compound & symmetry & theory & largest atomic magnetic moment [μ_B] & saturation magnetization [T] & magnitude of the spin polarisation of the Fermi-level density of states [%] & FM stabilisation energy against the most favourable competing order [meV per magnetic atom] \\
\hline
TiFe$_6$Ga$_2$Ge$_4$ & P6/mmm & r2SCAN & 2.56 & 0.00 & 0.0 & -29 \\
EuCdBi$_2$ & I4/mmm & r2SCAN & 6.91 & 0.00 & 0.0 & -10 \\
K$_9$Pb & P6$_3$/m & r2SCAN & 0.06 & 0.01 & 13 & 72 \\
La2AuI2 & R-3m & r²SCAN+D3 & 0.11 & 0.05 & 33 & 11 \\